DFT results

Formula; Symmetry; Method; Magnetic moment per atom [μB per atom]
CsGaO2; I-42d; r²SCAN; 0.00